[MACE-MPA-0 (machine-learned potential)] HfNb2Si4Ti (space group Pmmm) (remark: doubtful: the cell is unstable against strain in DFT): Hill-averaged shear modulus GH = 39.52 GPa, isotropic Young's modulus in the Voigt–Reuss–Hill (VRH) scheme = 108.9 GPa, Poisson's ratio (Voigt–Reuss–Hill average) = 0.378, polycrystalline longitudinal sound velocity = 5.430 km s⁻¹, transverse sound velocity vt of the polycrystalline aggregate = 2.403 km s⁻¹, Debye characteristic temperature from elastic data = 321.1 K
[r2SCAN] Al2GaIn5N4Sb4 (space group Pm): density of electronic states g(E) within roughly 0.4 eV on either side of the Fermi level = 0.210 states/eV per atom
[r2SCAN] CuMn2Rh5 (space group I4/mmm), external pressure of 8 GPa (remark: not the ground state): net magnetic moment μ = 0.05 Bohr magnetons per atom
[WC] Mg2GeTe4 (space group I-42m), on the lattice of Mg2SiTe4 (remark: doubtful: the differences between the cells may be largely numerical noise or rounding): K0 = 24 GPa
[r2SCAN] LaLuO8V2 (space group I-4m2), biaxial ε∥ = -2.4%, (100) plane: strain energy = 18.16 meV atom⁻¹, average in-plane stress (σxx + σyy)/2 (tensile > 0) = -8.597 GPa
[EAM (force field)] Ag3Pt2 (space group I4/mmm): K0 = 150 GPa
[B1WC] AsCdInS (space group R3m): calculated Eg = 0.90 eV
[AM05] Hg2P4SiSn (space group I-4) (remark: doubtful: it includes the strain energy of another functional's geometry): formation enthalpy = -0.05 eV atom⁻¹
[AM05] ZrNb2Si3Ge3 (space group C2) (remark: doubtful: it includes the strain energy of another functional's geometry): formation enthalpy = -0.59 eV atom⁻¹
[PBEsol] CdCl6Sn (space group R-3): conduction-band effective mass = 0.45 m0
[PBEsol] CaAgTeF (space group P4/nmm): conduction-band effective mass = 0.21 m0
[MACE-MPA-0 (machine-learned potential)] GaInN4Sc2 (space group P2/m): average volume per atom = 11.4 Å3/atom
[PBEsol] FeGe2MnY (space group I-4m2), biaxial ε∥ = +0.75%, (001) plane: strain energy = 0.779 meV atom⁻¹, average in-plane stress (σxx + σyy)/2 (tensile > 0) = 1.368 GPa
[PBEsol] Mn4Fe2GeSi (space group P-4m2), -3.6% biaxial strain in the (001) plane, other dimensions held: density of electronic states g(E) within roughly 0.2 eV on either side of the Fermi level = 0.391 states/eV per atom, electron spin polarization in an energy window around EF = 53.31 %, maximum spin magnetic moment on a single atom = 2.172 Bohr magnetons, strain energy = 53.92 meV atom⁻¹, average in-plane stress (σxx + σyy)/2 (tensile > 0) = -23.93 GPa
[PBEsol] AgAuCu2 (space group I-4m2): average volume per atom = 14.2 Å3/atom
[PBEsol] CoK2Pd2S4 (space group Fmmm), FM spin arrangement: density of electronic states g(E) within roughly 0.4 eV on either side of the Fermi level = 0.278 states/eV per atom, electron spin polarization in an energy window around EF = -79.01 %, maximum spin magnetic moment on a single atom = 0.915 Bohr magnetons
[r2SCAN] CdPb3SeTe3 (space group Cm), biaxial ε∥ = +3%, (001) plane: longest Cd bond length in the first coordination shell = 3.443 Å, (001) out-of-plane strain = -4.208 %
[HSE06] Ge6HfPt6 (space group P6/mmm), at the lattice parameters of HfCo6Ge6 (remark: doubtful): density of electronic states g(E) within roughly 0.4 eV on either side of the Fermi level = 0.315 states/eV per atom
[r2SCAN] LaCoSn (space group P4/nmm) (remark: doubtful): c44 = 19.91 GPa, orbital part of the moment on the most strongly magnetic element = 0.086 Bohr magnetons, Poisson's ratio (Voigt–Reuss–Hill average) = 0.259
[r2SCAN+rVV10] Al5Rh2Ti (space group Cm): average volume per atom = 14.7 Å3/atom
[r2SCAN] ordered In0.875Al0.125Sb (space group Amm2): unit-cell edge length a = 9.204 Å, b-axis lattice constant = 9.208 Å, c = 12.99 Å, mass per unit volume = 5.446 g/cm³, average nearest-neighbor distance = 2.784 Å
[GAM] AuCuIn6Pd8 (space group I4/mmm): density of electronic states g(E) within roughly 0.4 eV on either side of the Fermi level = 0.341 states/eV per atom
[HSE06] S7SeSn3Ti (space group R3m), uniaxial [0001] strain of -2%: calculated Eg = 1.23 eV
[r2SCAN] AsGa3In2P4 (space group Cm), external pressure of 4 GPa: directionally averaged hole effective mass (harmonic mean) = 0.224 m0